compound & symmetry & case & functional & remark & result \\
\hline
ScRh$_{3}$ & P6$_{3}$/mmc & - & DFT-HSE06 & - & theoretical band gap 0.00 eV \\
MnNi$_{3}$Ga$_{2}$ & P$\bar{3}$m1 & +1.5% biaxial strain parallel to (0001), zero out-of-plane strain & PBEsol+SOC & - & density of states within about 0.2 eV of the Fermi level 0.621 states/eV per atom; largest spin moment on one atom 3.411 μB; largest orbital moment on one atom, in size 0.014 μB \\
Y$_{3}$RhIn$_{2}$Al$_{3}$ & P$\bar{6}$2m & - & SCAN & doubtful & density of states within about 0.2 eV of the Fermi level 0.371 states/eV per atom \\
ScTiAl$_{6}$ & P$\bar{6}$m2 & - & DFT-PBEsol & - & resistivity at 300 K 25.0 μΩ cm \\